| compound | symmetry | system | method | remark | result |
|---|---|---|---|---|---|
| monoclinic BaPbHgO$_{2}$Br$_{2}$ | Cm | - | r2SCAN meta-GGA | - | lattice constant a 12.02 angstrom; lattice parameter b 4.152 angstrom; unit-cell parameter c 8.374 angstrom; volumetric mass density 6.919 g/cm³; mean nearest-neighbor separation 2.508 angstrom; lattice angle β of the conventional cell 122.2 ° |
| trigonal V$_{5}$W$_{4}$ | P$\bar{3}$m1 | - | r2SCAN meta-GGA | - | cell volume per atom 14.4 Å^3/atom |
| rhombohedral La$_{2}$Co$_{2}$Si | R$\bar{3}$m | - | DFT (PBEsol) | doubtful: the cell is unstable against strain in DFT | elastic stiffness c11 63.62 GPa; elastic stiffness c12 74.45 GPa; elastic stiffness c13 3.63 GPa; elastic stiffness c33 43.05 GPa; elastic stiffness c44 -7.66 GPa |
| monoclinic ordered Al$_{0.5}$Ga$_{0.5}$P$_{0.5}$Sb$_{0.5}$ | Pm | - | r2SCAN meta-GGA | - | lattice constant a 6.719 angstrom; lattice parameter b 4.090 angstrom; unit-cell parameter c 7.115 angstrom; volumetric mass density 4.237 g/cm³; mean nearest-neighbor separation 2.440 angstrom; lattice angle β of the conventional cell 90.18 ° |
| orthorhombic MgSc$_{2}$Te$_{4}$ | Ama2 | - | MACE-MPA-0 (machine-learned potential) | - | formation energy -0.93 eV per atom |
| rhombohedral Ti$_{2}$CoRuSi$_{2}$ | R3m | - | PBEsol+SOC | - | density of electronic states g(E) within roughly 0.2 eV on either side of the Fermi level 0.700 states/eV per atom |
| monoclinic ZrSn$_{2}$PtSe$_{8}$ | P2/m | at 3 gigapascals | HSE12 | - | calculated smallest direct gap 1.113 eV |
| BaAl4 | I4/mmm | - | r2SCAN meta-GGA | - | lowest zone-center optical phonon frequency (negative if imaginary) 73.90 1/cm |